[spin-polarised G₀W₀@HSE06 (with r2SCAN+U's spin-orbit coupling added)] NiAsO₃ in P1: conduction-band-edge exchange splitting ΔEex (G₀W₀/HSE06 + SOC) = 0.00 eV, G0W0(HSE06) quasiparticle gap including SOC = 5.42 eV, energy of the lowest unoccupied d state above the CBM (G0W0 on HSE06, with SOC) = 0.00 eV
[r2SCAN+rVV10] Cd2MnTe3 in P3m1: magnetic moment = 0.00 μB/atom
[r2SCAN+U] Mo₂V₂O₁₁ in C2/m: calculated density = 3.86 g cm⁻³, energy above the lowest-energy combination of other phases = 30 meV atom⁻¹
[r2SCAN] BaSiF₆ in R-3m: calculated density = 4.44 g cm⁻³, energy above the lowest-energy combination of other phases = -159 meV atom⁻¹, cohesive energy per atom = 5.34 eV/atom [observed: density = 4.29 g/cm³ (rhombohedral)]
[r2SCAN] RhCo₂S₄ in Imma, (031) surface: surface energy σ = 1.12 J/m2
[r2SCAN] CoMoSi in Pnma, (013) surface: surface energy σ = 2.62 J/m2
[r2SCANh] Mn₅O₈ in C2/m: calculated minimum direct band gap = 2.13 eV, calculated density = 4.99 g cm⁻³, energy above the lowest-energy combination of other phases = 3 meV atom⁻¹ [observed: density = 4.85 g/cm³ (monoclinic, 293 K)]
[r2SCAN+DMFT at 600 K with a fixed double counting] Fe₈N in I4/mmm, double counting: fixed, kelvin: 600: proportion of states on the magnetic ions at the poorer edge of the DMFT band gap, defined as 0 if the gap is absent or set by a broad band = 0.00 %
[r2SCAN] AlAgTeSe in I2₁2₁2₁: shear modulus = 17 GPa, E = 46 GPa
[r2SCAN] ZrHf₂B₆ in P6/mmm, (11-26) surface: WF = 3.88 eV
[PBEsol] B2 ScAl in Pm-3m, (211) surface: WF = 3.53 eV
[r2SCAN+U] SnNiF₆ in R-3: magnetic moment = 0.00 μB/atom
[rev-vdW-DF2] BeB2C2 in Pmmn: magnetic moment = 0.00 μB/atom
[r2SCAN] GaHf₂ in I4/mcm, (103) surface: WF = 3.75 eV
[r2SCANh] antifluorite Rb2O in Fm-3m: magnetic moment = 0.00 μB/atom
[r2SCAN] spinel Ti₂LiO₄ in Fd-3m: bulk modulus B0 = 140 GPa